DFT results

Calculations on Sc<sub>4</sub>NiPt<sub>2</sub>Ag [R-3m] with r2SCAN yield a per-atom electron population of the occupied Ag(4d) states of 9.7 and a normalized first moment of the occupied Ag 4d projected density of states about E<sub>F</sub> of -5.67 eV.

With r2SCAN+U, we obtain for Na<sub>3</sub>GaCr<sub>2</sub>O<sub>6</sub> [C2/m] a per-atom electron population of the occupied Ga(4s) states of 0.5, an occupied Ga 4s band center relative to the valence band maximum of -5.91 eV, a per-atom electron population of the occupied Ga(4p) states of 0.7, an occupied Ga 4p band center relative to the valence band maximum of -4.28 eV, a per-atom electron population of the occupied Cr(3d) states of 4.1 and an occupied Cr 3d band center relative to the valence band maximum of -1.84 eV.

With r2SCAN, we obtain for K<sub>3</sub>Na<sub>2</sub>ReO<sub>6</sub> [C2/m] a per-atom electron population of the occupied K(3p) states of 5.9, an occupied K 3p band center relative to the valence band maximum of -12.33 eV, a per-atom electron population of the occupied Re(5d) states of 3.8, an occupied Re 5d band center relative to the valence band maximum of -4.32 eV, a per-atom electron population of the occupied O(2p) states of 5.0 and an occupied O 2p band center relative to the valence band maximum of -1.63 eV.

Calculations on spinel MgIn<sub>2</sub>S<sub>4</sub> with r2SCAN yield a per-atom electron population of the occupied In(5s) states of 0.9, an occupied In 5s band center relative to the valence band maximum of -5.63 eV, a per-atom electron population of the occupied In(5p) states of 1.5, a per-atom electron population of the occupied S(3p) states of 4.9 and an occupied S 3p band center relative to the valence band maximum of -1.85 eV.

Calculations on NaLi<sub>2</sub>AsO<sub>4</sub> [Pmn2<sub>1</sub>] with r2SCAN yield a per-atom electron population of the occupied As(4s) states of 0.5, an occupied As 4s band center relative to the valence band maximum of -7.38 eV, a per-atom electron population of the occupied As(4p) states of 1.2, an occupied As 4p band center relative to the valence band maximum of -3.90 eV, a per-atom electron population of the occupied O(2p) states of 5.1 and an occupied O 2p band center relative to the valence band maximum of -1.60 eV.

With r2SCAN, we obtain for LiSr<sub>3</sub>SbO<sub>6</sub> [R-3c] a per-atom electron population of the occupied Sb(5s) states of 0.7, an occupied Sb 5s band center relative to the valence band maximum of -6.98 eV, a per-atom electron population of the occupied Sb(5p) states of 1.1, an occupied Sb 5p band center relative to the valence band maximum of -3.76 eV, a per-atom electron population of the occupied O(2p) states of 5.2 and an occupied O 2p band center relative to the valence band maximum of -1.52 eV.

Calculations on Nb<sub>3</sub>Rh<sub>4</sub>In [Pmma] with r2SCAN yield a per-atom electron population of the occupied In(5p) states of 2.3 and a normalized first moment of the occupied In 5p projected density of states about E<sub>F</sub> of -3.58 eV.

With r2SCAN, we obtain for MnFeSi4 [P4/mmm] a per-atom electron population of the occupied Mn(3d) states of 6.3, a normalized first moment of the occupied Mn 3d projected density of states about E<sub>F</sub> of -2.37 eV, a per-atom electron population of the occupied Fe(3d) states of 7.2, a normalized first moment of the occupied Fe 3d projected density of states about E<sub>F</sub> of -2.56 eV, a per-atom electron population of the occupied Si(3p) states of 2.8 and a normalized first moment of the occupied Si 3p projected density of states about E<sub>F</sub> of -5.08 eV.

With r2SCAN, we obtain for Ag<sub>2</sub>PbBiF<sub>8</sub> [P-1] a per-atom electron population of the occupied Ag(4d) states of 9.6, a normalized first moment of the occupied Ag 4d projected density of states about E<sub>F</sub> of -1.88 eV, a per-atom electron population of the occupied Pb(6s) states of 1.9, a normalized first moment of the occupied Pb 6s projected density of states about E<sub>F</sub> of -5.07 eV, a per-atom electron population of the occupied Pb(6p) states of 0.7 and a normalized first moment of the occupied Pb 6p projected density of states about E<sub>F</sub> of -4.25 eV.

With r2SCAN, we obtain for Ba2MgNbO6 [Fm-3m] a per-atom electron population of the occupied Ba(5p) states of 5.9, a normalized first moment of the occupied Ba 5p projected density of states about E<sub>F</sub> of -10.19 eV, a per-atom electron population of the occupied Nb(4d) states of 2.6, a normalized first moment of the occupied Nb 4d projected density of states about E<sub>F</sub> of -3.13 eV, a per-atom electron population of the occupied O(2p) states of 5.1 and a normalized first moment of the occupied O 2p projected density of states about E<sub>F</sub> of -1.69 eV.

With r2SCAN, we obtain for HfIrAu [I4mm] a per-atom electron population of the occupied Hf(5d) states of 3.0, a normalized first moment of the occupied Hf 5d projected density of states about E<sub>F</sub> of -2.96 eV, a per-atom electron population of the occupied Ir(5d) states of 8.1, a normalized first moment of the occupied Ir 5d projected density of states about E<sub>F</sub> of -2.42 eV, a per-atom electron population of the occupied Au(5d) states of 9.6 and a normalized first moment of the occupied Au 5d projected density of states about E<sub>F</sub> of -4.86 eV.

Calculations on Cu<sub>2</sub>IrGa [P4/mmm] with r2SCAN yield a per-atom electron population of the occupied Ga(4p) states of 2.4 and a normalized first moment of the occupied Ga 4p projected density of states about E<sub>F</sub> of -4.68 eV.

Calculations on Li4Y3SbS8 [R-3m] with r2SCAN yield a per-atom electron population of the occupied Y(4d) states of 1.8, a per-atom electron population of the occupied Sb(5s) states of 1.9, an occupied Sb 5s band center relative to the valence band maximum of -7.71 eV, a per-atom electron population of the occupied Sb(5p) states of 2.2, a per-atom electron population of the occupied S(3p) states of 4.9 and an occupied S 3p band center relative to the valence band maximum of -2.54 eV.

Calculations on RbLiPbBr4 [P21/m] with r2SCAN+rVV10 yield a per-atom electron population of the occupied Rb(4p) states of 6.0, an occupied Rb 4p band center relative to the valence band maximum of -9.41 eV, a per-atom electron population of the occupied Pb(6s) states of 2.0, an occupied Pb 6s band center relative to the valence band maximum of -6.36 eV, a per-atom electron population of the occupied Pb(6p) states of 1.3 and a per-atom electron population of the occupied Br(4p) states of 5.6.

With r2SCAN+rVV10, we obtain for Sr<sub>5</sub>PbSe<sub>6</sub> [C2/m] a per-atom electron population of the occupied Pb(6s) states of 2.0, an occupied Pb 6s band center relative to the valence band maximum of -6.49 eV, a per-atom electron population of the occupied Pb(6p) states of 1.6, a per-atom electron population of the occupied Se(4p) states of 5.3 and an occupied Se 4p band center relative to the valence band maximum of -1.22 eV.

With r2SCAN, we obtain for Y<sub>4</sub>GeSeS<sub>2</sub> [P2/m] a per-atom electron population of the occupied Y(4d) states of 2.1, a per-atom electron population of the occupied Ge(4s) states of 1.3, a normalized first moment of the occupied Ge 4s projected density of states about E<sub>F</sub> of -8.63 eV, a per-atom electron population of the occupied Ge(4p) states of 3.3, a normalized first moment of the occupied Ge 4p projected density of states about E<sub>F</sub> of -2.10 eV and a per-atom electron population of the occupied Se(4p) states of 4.6.

Calculations on SnGeTe2 [R-3m] with r2SCAN+rVV10 yield a per-atom electron population of the occupied Te(5s) states of 1.8, an occupied Te 5s band center relative to the valence band maximum of -11.76 eV, a per-atom electron population of the occupied Te(5p) states of 4.2 and an occupied Te 5p band center relative to the valence band maximum of -3.34 eV.

Calculations on Sc4RhPd2Ag [R-3m] with r2SCAN yield a per-atom electron population of the occupied Ag(4d) states of 9.7 and a normalized first moment of the occupied Ag 4d projected density of states about E<sub>F</sub> of -5.62 eV.

With r2SCAN, we obtain for Ba2MgC6O6N6 [R-3] a per-atom electron population of the occupied N(2p) states of 3.9 and an occupied N 2p band center relative to the valence band maximum of -3.13 eV.

With r2SCAN, we obtain for Cr2NiIr2 [C2/m] a per-atom electron population of the occupied Cr(3d) states of 5.0, a normalized first moment of the occupied Cr 3d projected density of states about E<sub>F</sub> of -2.36 eV, a per-atom electron population of the occupied Ni(3d) states of 8.8, a normalized first moment of the occupied Ni 3d projected density of states about E<sub>F</sub> of -2.13 eV, a per-atom electron population of the occupied Ir(5d) states of 7.9 and a normalized first moment of the occupied Ir 5d projected density of states about E<sub>F</sub> of -3.68 eV.

With r2SCAN, we obtain for NaCe<sub>2</sub>(PO<sub>4</sub>)<sub>3</sub> [Cc] a per-atom electron population of the occupied O(2p) states of 4.9 and an occupied O 2p band center relative to the valence band maximum of -2.59 eV.

Calculations on Ni<sub>2</sub>CuGe<sub>4</sub> [R-3m] with r2SCAN yield a per-atom electron population of the occupied Ge(4p) states of 2.8 and a normalized first moment of the occupied Ge 4p projected density of states about E<sub>F</sub> of -4.04 eV.

With r2SCAN, we obtain for HfVGe [I4/mmm] a per-atom electron population of the occupied Ge(4p) states of 3.2 and a normalized first moment of the occupied Ge 4p projected density of states about E<sub>F</sub> of -3.24 eV.

Calculations on Na2BiInI6 [R3] with r2SCAN+rVV10 yield a per-atom electron population of the occupied Bi(6s) states of 2.0, an occupied Bi 6s band center relative to the valence band maximum of -11.16 eV, a per-atom electron population of the occupied Bi(6p) states of 2.3, a per-atom electron population of the occupied In(5s) states of 1.9, an occupied In 5s band center relative to the valence band maximum of -3.00 eV and a per-atom electron population of the occupied In(5p) states of 1.0.